NaCl-type LaS
functional: MACE-MPA-0 (machine-learned potential)
shear modulus (Hill average): 39.33 GPa
Young's modulus (Hill average): 101.6 GPa
elastic constant C11: 187.8 GPa
elastic constant C12: 28.07 GPa
elastic constant C44: 23.44 GPa
Poisson's ratio (Hill average): 0.292

La4SbP2Te (space group P2/m), using the La4SbP2Se cell parameters
functional: PET-OMAD-S (machine-learned potential)
shear modulus (Hill average): 24.27 GPa
Young's modulus (Hill average): 65.89 GPa
Poisson's ratio (Hill average): 0.358
longitudinal speed of sound in a polycrystal: 4.188 km/s
transverse speed of sound in a polycrystal: 1.971 km/s
elastic Debye temperature: 215.4 K

Na2CeN2 (space group P-3m1)
functional: PET-OMat-S (machine-learned potential)
shear modulus (Hill average): 37.21 GPa
Young's modulus (Hill average): 89.95 GPa
elastic constant C11: 177.3 GPa
elastic constant C12: 77.55 GPa
elastic constant C13: 24.08 GPa
elastic constant C33: 32.67 GPa

Y3ScGa4O12 (space group Pm), on the lattice of Y3ScAl4O12
functional: DFT-PBEsol
shear modulus (Hill average): 103.0 GPa
Young's modulus (Hill average): 273.9 GPa
Poisson's ratio (Hill average): 0.330
longitudinal speed of sound in a polycrystal: 7.870 km/s
transverse speed of sound in a polycrystal: 3.969 km/s

Ca2HgO2Cl2 (space group C2/m)
functional: MACE-MPA-0+D3(BJ) (machine-learned potential)
shear modulus (Hill average): 14.76 GPa
Young's modulus (Hill average): 40.39 GPa
Poisson's ratio (Hill average): 0.368
longitudinal speed of sound in a polycrystal: 3.923 km/s
transverse speed of sound in a polycrystal: 1.792 km/s
elastic Debye temperature: 222.2 K

ordered Sn0.5Ge0.5Se2 (space group P-42c)
functional: MACE-MPA-0 (machine-learned potential)
shear modulus (Hill average): 8.62 GPa
Young's modulus (Hill average): 22.37 GPa
elastic constant C11: 30.77 GPa
elastic constant C12: 7.09 GPa
elastic constant C13: 16.47 GPa
elastic constant C33: 24.35 GPa

W4IrRhAl6 (space group P-3m1)
functional: PET-OMAD-S (machine-learned potential)
shear modulus (Hill average): 135.8 GPa
Young's modulus (Hill average): 335.6 GPa
elastic constant C11: 398.7 GPa
elastic constant C12: 86.85 GPa
elastic constant C13: 129.7 GPa
elastic constant C33: 418.4 GPa

ordered TiFeRhGa0.5Al0.5 (space group P-4m2)
functional: PET-OMat-S (machine-learned potential)
shear modulus (Hill average): 105.5 GPa
Young's modulus (Hill average): 266.7 GPa
elastic constant C11: 328.1 GPa
elastic constant C12: 119.4 GPa
elastic constant C13: 116.8 GPa
elastic constant C33: 330.6 GPa

MnCo2Ni (space group P4/mmm)
functional: PET-OMat-S (machine-learned potential)
remark: not the ground state
shear modulus (Hill average): 106.9 GPa
Young's modulus (Hill average): 246.3 GPa
elastic constant C11: 308.9 GPa
elastic constant C12: 12.36 GPa
elastic constant C13: 66.52 GPa
elastic constant C33: 172.1 GPa

MnFeCoNi9 (space group P4mm)
functional: PET-OMat-S (machine-learned potential)
shear modulus (Hill average): 92.55 GPa
Young's modulus (Hill average): 236.0 GPa
elastic constant C11: 248.3 GPa
elastic constant C12: 137.5 GPa
elastic constant C13: 138.4 GPa
elastic constant C33: 248.1 GPa

Li2AlGaSSe3 (space group P1)
functional: MACE-MPA-0 (machine-learned potential)
shear modulus (Hill average): 18.75 GPa
Young's modulus (Hill average): 47.81 GPa
Poisson's ratio (Hill average): 0.275
longitudinal speed of sound in a polycrystal: 4.196 km/s
transverse speed of sound in a polycrystal: 2.337 km/s
elastic Debye temperature: 272.6 K

ZrW3Si2 (space group Fmm2)
functional: MACE-MPA-0 (machine-learned potential)
shear modulus (Hill average): 116.9 GPa
Young's modulus (Hill average): 306.0 GPa
Poisson's ratio (Hill average): 0.309
longitudinal speed of sound in a polycrystal: 5.785 km/s
transverse speed of sound in a polycrystal: 3.042 km/s
elastic Debye temperature: 407.9 K

Cd4Sn2SeTe5 (space group P3m1)
functional: MACE-MPA-0 (machine-learned potential)
shear modulus (Hill average): 16.95 GPa
Young's modulus (Hill average): 45.04 GPa
elastic constant C11: 66.48 GPa
elastic constant C12: 33.80 GPa
elastic constant C13: 32.63 GPa
elastic constant C33: 63.41 GPa

Mn2CoPd9 (space group I4/mmm), I4/mmm configuration, 67% heteroatomic pairs
functional: SevenNet-0 (machine-learned potential)
shear modulus (Hill average): 40.44 GPa
Young's modulus (Hill average): 108.9 GPa
highest zone-centre vibration of the computed cell: 199.8 cm⁻¹
energy relative to the P4/mmm order: -5.974 meV/atom
Poisson's ratio (Hill average): 0.346
longitudinal speed of sound in a polycrystal: 4.074 km/s

RhCu2Al3 (space group P-3m1)
functional: PET-OMat-S (machine-learned potential)
shear modulus (Hill average): 52.42 GPa
Young's modulus (Hill average): 139.9 GPa
elastic constant C11: 235.2 GPa
elastic constant C12: 110.0 GPa
elastic constant C13: 78.01 GPa
elastic constant C33: 266.2 GPa

ScPtCu2 (space group P4/mmm)
functional: SevenNet-0 (machine-learned potential)
remark: doubtful: it relaxed to a cell whose proportions differ from the given one's by over 8%
shear modulus (Hill average): 32.20 GPa
Young's modulus (Hill average): 88.04 GPa
elastic constant C11: 183.5 GPa
elastic constant C12: 120.6 GPa
elastic constant C13: 86.19 GPa
elastic constant C33: 108.7 GPa